Calculated properties

Task: estimate the r2SCAN+rVV10//rev-vdW-DF2 result for the reaction Ti(CH3)2Cp2* → Ti(cyclo[CCHCHCHCH])(CH3)2(Cp)* + H* on Si-terminated C54-TiSi2(111) precovered with 8.8 Si per nm² (1.82 nm² cell) (remark: the same calculation in rev-vdW-DF2 missed its lab check on clean surfaces' barriers; the search may have missed a lower arrangement of the layer; the clean surface was searched harder than the layer).
Answer: TS energy shift, covered minus clean surface, gas-referenced -0.24 eV

Q: What does RPBE//rev-vdW-DF2 give for the reaction SiH3Cl* → SiH2Cl* + H* on Si-terminated NbSi2(10-12) precovered with 3.9 N(CH3)2 per nm² (1.53 nm² cell) (remark: the layer rearranges into a higher form than its reference, and a lower one may exist; it binds differently on the clean surface)?
A: The TS energy shift, covered minus clean surface, gas-referenced is 1.11 eV.

Task: estimate the rev-vdW-DF2 result for the reaction Ru(Me-amd)2(CO)2* → Ru(Me-amd)2(CO)* + CO* on Ru(0001) precovered with 5.7 CO per nm² (1.59 nm² cell, Me-amd: N,N'-dimethylacetamidinate) (remark: this method missed its lab check on clean surfaces' barriers; the clean surface was searched harder than the layer).
Answer: TS energy shift, covered minus clean surface, gas-referenced 0.27 eV

Q: What does optB88-vdW//rev-vdW-DF2 give for the reaction MoHCp(CO)3* → MoH(cyclo[CCHCHCHCH])(CO)3* + H* on Mo(110) precovered with 9.1 CO per nm² (1.75 nm² cell) (remark: the same calculation in rev-vdW-DF2 missed its lab check on clean surfaces' barriers; the barrier may be too high, as the path starts above the reactants' lowest state; a lower path, on which other bonds change too, may exist; it binds differently on the clean surface)?
A: The TS energy shift, covered minus clean surface, gas-referenced is 2.40 eV.

Q: What does RPBE//rev-vdW-DF2 give for the reaction NiCp(NO)* → Ni(Cp)* + NO* on Si-terminated NiSi2(111) precovered with 7.8 Cl per nm² (1.15 nm² cell) (remark: the surface itself rearranges; the layer rearranges into a higher form than its reference, and a lower one may exist; only an estimate, as no saddle converged; it binds differently on the clean surface)?
A: The TS energy shift, covered minus clean surface, gas-referenced is 2.78 eV.

Task: estimate the rev-vdW-DF2 result for H loss from Si3H8* to give SiH3SiH2SiH2* and H* on the Si-terminated (110) facet of Mo3Si already carrying 17.0 O adatoms per nm² (1.35 nm² cell) (remark: this method missed its lab check on clean surfaces' barriers; the layer has a lower arrangement that the search missed; the surface itself rearranges; counts from the reactant's rearranged layer; the top may be too high, as its layer is in a higher form than the reactant's; the search may have missed a lower arrangement of the layer; may include a further rebuilding of the surface; a lower path, on which other bonds change too, may exist; it binds differently on the clean surface).
Answer: TS energy shift, covered minus clean surface, gas-referenced 2.49 eV

Q: What does rev-vdW-DF2 give for the reaction SiH4* → SiH3* + H* on Ni/Si-terminated NiSi(111) precovered with 1.9 Me-amd per nm² (1.54 nm² cell, Me-amd: N,N'-dimethylacetamidinate) (remark: this method missed its lab check on clean surfaces' barriers; the search may have missed a lower arrangement of the layer; the clean surface's cell may differ in width; the clean surface's value is doubtful; it binds differently on the clean surface)?
A: The TS energy shift, covered minus clean surface, gas-referenced is 0.10 eV.

Task: estimate the rev-vdW-DF2 result for the reaction Rh(hfac)(CO)2* → Rh(CF3C(O)CC(CF3)O)(CO)2* + H* on Rh(211) precovered with 10.1 H per nm² (1.78 nm² cell, hfac: hexafluoroacetylacetonate) (remark: this method missed its lab check on clean surfaces' barriers; the barrier may be far too high, as the path may not begin at the reactant's lowest pose; it binds differently on the clean surface).
Answer: TS energy shift, covered minus clean surface, gas-referenced 0.89 eV

Task: estimate the optB88-vdW//rev-vdW-DF2 result for the reaction SiH2I2* → SiHI2* + H* on Si-terminated tetragonal MoSi2(112) precovered with 4.0 PF3 per nm² (1.24 nm² cell) (remark: the same calculation in rev-vdW-DF2 missed its lab check on clean surfaces' barriers; the layer has a lower arrangement that the search missed; the surface itself rearranges; the layer rearranges into a lower form than its reference; the search may have missed a lower arrangement of the layer; the clean surface was searched harder than the layer; only an estimate, as no saddle converged).
Answer: TS energy shift, covered minus clean surface, gas-referenced 0.97 eV

Q: What does rev-vdW-DF2 give for Si2Cl6* → SiCl2SiCl3* + Cl* on Co/Si-terminated CoSi(100) with 1.3 iPr-amd per nm² (1.56 nm² cell, iPr-amd: N,N'-diisopropylacetamidinate) (remark: this method missed its lab check on clean surfaces' barriers; the clean surface's cell may differ in width)?
A: The TS energy shift, covered minus clean surface, gas-referenced is 0.31 eV.

Q: What does RPBE//rev-vdW-DF2 give for the reaction Ru(C6H6)(chd)* → Ru(chd)* + C6H6* on Al-terminated RuAl(100) precovered with 1.2 chd per nm² (1.61 nm² cell, chd: 1,3-cyclohexadiene) (remark: DFT didn't follow the whole path; the clean surface's value is doubtful; it binds differently on the clean surface)?
A: The TS energy shift, covered minus clean surface, gas-referenced is 0.68 eV.

Task: estimate the RPBE//rev-vdW-DF2 result for the reaction SiH3CH3* → SiH2CH3* + H* on Ni-terminated δ-Ni2Si(100) (axes b < a < c) precovered with 13.4 Si per nm² (1.05 nm² cell) (remark: the surface itself rearranges; it binds differently on the clean surface).
Answer: TS energy shift, covered minus clean surface, gas-referenced 1.74 eV

Task: estimate the r2SCAN+rVV10//rev-vdW-DF2 result for Si2H6* + F* ⟶ SiH3SiH2* + HF* over the Si-terminated tetragonal-phase WSi2(112) slab precovered with 14.5 F atoms per nm² (1.24 nm² cell) (remark: the same calculation in rev-vdW-DF2 missed its lab check on clean surfaces' barriers; the layer has a lower arrangement that the search missed; the surface itself rearranges; the layer rearranges into a higher form than its reference, and a lower one may exist; may include a further rebuilding of the surface).
Answer: TS energy shift, covered minus clean surface, gas-referenced 1.80 eV

Task: estimate the rev-vdW-DF2 result for the elementary step SiH3CH3(ads) → CH3(ads) + SiH3(ads) on MnP-structured RhSi(011) (cell axes b < a < c) terminated by Si, at Si precoverage of 12.6 nm⁻² (1.58 nm² cell) (remark: this method missed its lab check on clean surfaces' barriers; the search may have missed a lower arrangement of the layer; it binds differently on the clean surface).
Answer: TS energy shift, covered minus clean surface, gas-referenced -0.16 eV

Q: What does r2SCAN+rVV10//rev-vdW-DF2 give for loss of NO from adsorbed Co(CO)3(NO), giving Co(CO)3* and NO*, on Si-terminated CoSi2(111) already carrying 2.7 N(CH3)2 per nm² (1.12 nm² cell) (remark: the same calculation in rev-vdW-DF2 missed its lab check on clean surfaces' barriers; the clean surface's value is doubtful; DFT didn't follow the whole path)?
A: The TS energy shift, covered minus clean surface, gas-referenced is -0.38 eV.

Task: estimate the RPBE//rev-vdW-DF2 result for the elementary step Ti(CH3)Cl3* → TiCl3* + CH3* over the Al termination of Al3Ti(110) in the presence of preadsorbed hydrogen (17.1 atoms/nm²) (1.4 nm² cell) (remark: the saddle has no imaginary mode on a rigid slab; the layer rearranges into a higher form than its reference, and a lower one may exist; the search may have missed a lower arrangement of the layer; it binds differently on the clean surface).
Answer: TS energy shift, covered minus clean surface, gas-referenced 0.81 eV